Computed values

transition-state theory on optB88-vdW//r²SCAN+rVV10 (no better than guessing on published processes) run on bare Mo(110) versus β-Si3N4(0001) with 6.0 OH and 6.0 NH per nm², initial uptake of Mo(C6H6)2 with no inhibitor, precursor at 10 Pa (remark: r2SCAN+rVV10 missed its lab check on sticking probabilities; first steps on ideal surfaces, not a film's selectivity; the limits are for a further step that takes 1 s or no time; the slab has a lower form; this approach missed its lab check on selectivity; uptake on Mo(110) may be too high; uptake on hydroxylated Si3N4 may be too low) finished: lower-bound log₁₀ uptake-rate ratio, Mo(110)/hydroxylated Si3N4, at 150 °C = 12.5, lower-bound log₁₀ uptake-rate ratio, Mo(110)/hydroxylated Si3N4, at 250 °C = 10.9, lower-bound log₁₀ uptake-rate ratio, Mo(110)/hydroxylated Si3N4, at 350 °C = 9.8, upper bound on log10 of the Mo(110):hydroxylated Si3N4 uptake-rate ratio at 150 °C = 14.0, upper bound on log10 of the Mo(110):hydroxylated Si3N4 uptake-rate ratio at 250 °C = 14.7, upper bound on log10 of the Mo(110):hydroxylated Si3N4 uptake-rate ratio at 350 °C = 15.2